{"formula": "BaRhIn3", "sg": "Cmmm", "xc": "r²SCAN", "Ba 5d projected DOS at the Fermi level (states/eV per Ba atom)": 0.36, "Rh 4d projected DOS at the Fermi level (states/eV per Rh atom)": 0.52, "In 5s projected DOS at the Fermi level (states/eV per In atom)": 0.043, "In 5p projected DOS at the Fermi level (states/eV per In atom)": 0.35}
{"formula": "intermetallic MoRh2Pt", "sg": "Amm2, orthorhombic", "xc": "r²SCAN", "Mo 4d projected DOS at the Fermi level (states/eV per Mo atom)": 0.86, "Rh 4d projected DOS at the Fermi level (states/eV per Rh atom)": 0.95, "Pt 5d projected DOS at the Fermi level (states/eV per Pt atom)": 0.58}
{"formula": "silver(I) sulfide (Ag2S)", "sg": "P2_12_12_1, orthorhombic", "xc": "r²SCAN", "Ag 4d projected DOS at the Fermi level (states/eV per Ag atom)": 0.007, "S 3p projected DOS at the Fermi level (states/eV per S atom)": 0.032}
{"formula": "gold tin silicide (Au5SnSi)", "sg": "P4/mmm, tetragonal", "xc": "r²SCAN", "Au 5d projected DOS at the Fermi level (states/eV per Au atom)": 0.10, "Sn 5s projected DOS at the Fermi level (states/eV per Sn atom)": 0.21, "Sn 5p projected DOS at the Fermi level (states/eV per Sn atom)": 0.43, "Si 3p projected DOS at the Fermi level (states/eV per Si atom)": 0.36}
{"formula": "rhodium tin sulfide (Rh2SnS3)", "sg": "P-3m1, trigonal", "xc": "r²SCAN", "Rh 4d projected DOS at the Fermi level (states/eV per Rh atom)": 0.21, "Sn 5s projected DOS at the Fermi level (states/eV per Sn atom)": 0.071, "Sn 5p projected DOS at the Fermi level (states/eV per Sn atom)": 0.068, "S 3p projected DOS at the Fermi level (states/eV per S atom)": 0.11}
{"formula": "intermetallic Zr2TiIn3", "sg": "Cmmm, orthorhombic", "xc": "r²SCAN", "Zr 4d projected DOS at the Fermi level (states/eV per Zr atom)": 0.84, "Ti 3d projected DOS at the Fermi level (states/eV per Ti atom)": 0.83, "In 5s projected DOS at the Fermi level (states/eV per In atom)": 0.024, "In 5p projected DOS at the Fermi level (states/eV per In atom)": 0.17}
{"formula": "calcium silicide (Ca3Si4)", "sg": "Immm, orthorhombic", "xc": "r²SCAN", "Ca 3d projected DOS at the Fermi level (states/eV per Ca atom)": 0.52, "Si 3p projected DOS at the Fermi level (states/eV per Si atom)": 0.29}
{"formula": "Sr2PtGe2", "sg": "C2/m", "xc": "r²SCAN", "Sr 4d projected DOS at the Fermi level (states/eV per Sr atom)": 0.26, "Pt 5d projected DOS at the Fermi level (states/eV per Pt atom)": 0.23, "Ge 4s projected DOS at the Fermi level (states/eV per Ge atom)": 0.014, "Ge 4p projected DOS at the Fermi level (states/eV per Ge atom)": 0.46}
{"formula": "intermetallic MgTi4Ru5", "sg": "P4/mmm, tetragonal", "xc": "r²SCAN", "Ti 3d projected DOS at the Fermi level (states/eV per Ti atom)": 0.35, "Ru 4d projected DOS at the Fermi level (states/eV per Ru atom)": 0.32}
{"formula": "ZrPt2Au", "sg": "I4/mmm", "xc": "r²SCAN", "Zr 4d projected DOS at the Fermi level (states/eV per Zr atom)": 0.52, "Pt 5d projected DOS at the Fermi level (states/eV per Pt atom)": 0.11, "Au 5d projected DOS at the Fermi level (states/eV per Au atom)": 0.073}
{"formula": "intermetallic MgInSn2", "sg": "P4/mmm, tetragonal", "xc": "r²SCAN", "In 5s projected DOS at the Fermi level (states/eV per In atom)": 0.13, "In 5p projected DOS at the Fermi level (states/eV per In atom)": 0.19, "Sn 5s projected DOS at the Fermi level (states/eV per Sn atom)": 0.072, "Sn 5p projected DOS at the Fermi level (states/eV per Sn atom)": 0.47}
{"formula": "intermetallic Mg2Cu2Zn", "sg": "Immm, orthorhombic", "xc": "r²SCAN", "Cu 3d projected DOS at the Fermi level (states/eV per Cu atom)": 0.070, "Zn 3d projected DOS at the Fermi level (states/eV per Zn atom)": 0.007}
{"formula": "chromium tungsten nitride (CrWN2)", "sg": "Amm2, orthorhombic", "xc": "r²SCAN", "Cr 3d projected DOS at the Fermi level (states/eV per Cr atom)": 0.035, "W 5d projected DOS at the Fermi level (states/eV per W atom)": 0.032, "N 2p projected DOS at the Fermi level (states/eV per N atom)": 0.005}
{"formula": "SrRh", "sg": "Pnma", "xc": "r²SCAN", "Sr 4d projected DOS at the Fermi level (states/eV per Sr atom)": 0.17, "Rh 4d projected DOS at the Fermi level (states/eV per Rh atom)": 0.59}
{"formula": "intermetallic Ag2Au7Ga2", "sg": "Immm, orthorhombic", "xc": "r²SCAN", "Ag 4d projected DOS at the Fermi level (states/eV per Ag atom)": 0.050, "Au 5d projected DOS at the Fermi level (states/eV per Au atom)": 0.075, "Ga 4s projected DOS at the Fermi level (states/eV per Ga atom)": 0.11, "Ga 4p projected DOS at the Fermi level (states/eV per Ga atom)": 0.34}
{"formula": "cobalt palladium selenide (CoPd5Se)", "sg": "P4/mmm, tetragonal", "xc": "r²SCAN", "Co 3d projected DOS at the Fermi level (states/eV per Co atom)": 0.20, "Pd 4d projected DOS at the Fermi level (states/eV per Pd atom)": 0.32, "Se 4p projected DOS at the Fermi level (states/eV per Se atom)": 0.51}